We ran r2SCAN+rVV10 on the reaction O-[C3H9Si]* + MoO2Cl2 → O-MoOCl2(O[C3H9Si])* at a full inhibitor layer of (dimethylamino)trimethylsilane (bound by SiMe3(NMe2) + H* → SiC3H9* + C2H7N; 2.5 per nm²), less one molecule per cell, on SiO$_{2}$(101) (α-cristobalite, 4.9 single SiOH/nm²) (supercell area of 1.63 nm²) (remark: not checked against measurements) and found that its E$_{TS}$ − E(separated reactants) is 1.33 eV, its activation energy from the adsorbed state is 2.10 eV and its ΔE$_{rxn}$ (separated reactants → adsorbed products) is -0.50 eV.

When TiF$_{4}$ on Si/Ti-terminated Ti$_{5}$Si$_{3}$(0001) is calculated with r2SCAN+rVV10//rev-vdW-DF2 (remark: the same calculation in rev-vdW-DF2 missed its lab check; run without spin, with rev-vdW-DF2's change with spin added; the program warned about an electronic state), the adsorption energy ΔE$_{ads}$ (exothermic negative) is -2.77 eV and the E$_{form}$ (ref. Ti(s), HF(g), H$_{2}$(g)) is -8.71 eV.

When a free-standing (111) slab, 1.89 nm thick, of scandium trialuminide (#221) (8 monolayers, 300 K, transport along [1-21]) is calculated with PBEsol on rescaled r2SCAN geometries (remark: not checked against measurements), the width-normalized ballistic conductance is 9.01 G₀/nm, the ballistic Landauer conductance per cross-sectional area G/A is 0.371 ×10¹⁵ S/m², the ballistic conductance per area normalized to the bulk value is 0.655 and the conductivity normalised by its bulk value at the same constant τ is 0.361.

When the gas-phase reaction TaF(OH)4 → TaF(OH)3 + OH is calculated with a collision-limit estimate on r2SCAN-D4//PBE0-D3(BJ) (remark: not checked against measurements), the log10 k$_{∞}$ (s⁻¹), upper bound, 200 °C is -33.0, the log10 k$_{∞}$ (s⁻¹), upper bound, 300 °C is -23.8 and the log10 k$_{∞}$ (s⁻¹), upper bound, 400 °C is -17.4.

We ran r2SCAN+rVV10 on rev-vdW-DF2 geometries on an ordered monolayer of the carboxylic acid C11H5F17O2 (R-COOH → RCOO* + ½ H2, R = 1H,1H,2H,2H-perfluorodecyl) on (111) face of bare copper (Γ = 3.64 molecules nm⁻², 2/cell) (remark: not checked against measurements) and found that its grafting energy per molecule from the vapour onto the ungrafted surface (favourable when negative) is -1.67 eV and its substrate work function before coating is 4.93 eV.

When the reaction Hf(NMe2)4 → C8H23HfN4* + H* (by C-H scission; Hf(NMe2)4 = tetrakis(dimethylamido)hafnium) at a full inhibitor layer of butanethiol (bound by BuSH → C4H9S* + ½ H2; 5.7 per nm²) on bare ruthenium(0001) (10 Pa gas pressure, 1.57 nm² cell) is calculated with transition-state theory on r2SCAN+rVV10 (remark: not checked against measurements; a surface atom is drawn up, over an unknown barrier; from a constrained structure, not a true saddle; the final products' energy is unknown; with estimated vibrations), the log10 of the net rate per site in s⁻¹ at 150 °C, for this reaction in the absence of competing ones is -58.3, the log10 of the net rate per site in s⁻¹ at 250 °C, for this reaction in the absence of competing ones is -48.5 and the log10 of the net rate per site in s⁻¹ at 350 °C, for this reaction in the absence of competing ones is -41.7.

When the band of the bend of OH bonded to In and Zn (mixed with the bend of OH bonded to two Zn; the lower in wavenumber of 2 such; one mode per cell) on amorphous InGaZnO$_{4}$ with 6.9 OH/nm² (simulation cell of 1.2 nm²) is calculated with r2SCAN+rVV10 (remark: not checked against measurements; one small patch, and a learned potential made the glass), the infrared band strength per cell for out-of-plane polarisation is 27 km/mol.

When the first intermediate in the aqueous cleavage of the Si-C bond of Si(OSiH3)3-CH3 (a cluster model of a low-k organosilicate) by NH2O⁻ (3 further explicit waters, etchant at 1 mol/L, associative path; at this point: adduct) is calculated with B3LYP-D4/C-PCM, the Si–C(leaving group) distance is 1.881 Å.

When a freestanding Al$_{2}$O$_{3}$ thin film with (100) surfaces and 3 cation layers derived from the bulk θ structure (C2/m) (indices defined for lattice constants 11.8, 2.9, 5.6 Å, nothing adsorbed) is calculated with HSE06 on r2SCAN+rVV10 geometries (remark: not checked against measurements; the k-mesh can miss a band edge), the electron affinity E$_{ea}$ of the termination with the higher vacuum energy, using the bulk conduction band edge is 3.87 eV and the electron affinity (EA) based on the bulk conduction band edge, on the side where the vacuum level is lower is 1.18 eV.

When H at the coincidence interface of Rh(111) with bcc Ta(110) (one solute atom per 0.75 nm², matched at 6:5 surface cells, rotated by 19.5°, Ta strained by -0.4% and -2.4%) is calculated with RPBE (remark: the same calculation in r2SCAN missed its lab check; an idealized interface, with no sites tried inside the Ta; the conductor would break within itself first), the Rice-Wang change in work of separation per solute atom, solute on the Ta fracture surface (negative if embrittling) is -1.11 eV.

When the reaction HfBr4* → Hf vacancy + HfBr4(g) at a top Hf atom (originally bonded to 4 O and 3 Cl) on chlorinated monoclinic HfO2(-111), with 9.2 Cl per nm² (1.31 nm² cell) is calculated with ωB97M-V//r2SCAN+rVV10 (remark: not checked against measurements; includes the strain of a crowded layer; may include a rearrangement of the surface), the ΔE$_{des}$ of the etch product is 1.75 eV.

We ran r2SCAN on a substitutional iron dopant in elemental silicon (most stable configuration of each charge state) (remark: the spin is unsure) and found that its relaxation volume of the defect with charge 0 is 0.7 Å3, its biaxial strain coefficient of the defect formation energy ((001) plane, tensile positive), lowest value over all orientations, charge state 0 is -25 meV/%, its biaxial strain coefficient of the defect formation energy ((001) plane, tensile positive), highest value over all orientations, charge state 0 is 33 meV/%, its strain derivative of the defect formation energy for uniaxial stress along [110] (tensile strain positive), charge state 0, minimum over defect orientations is -12 meV/% and its dE_f/dε for uniaxial stress ∥ [110] (ε > 0 in tension, q = 0, max. over orientations) is 15 meV/%.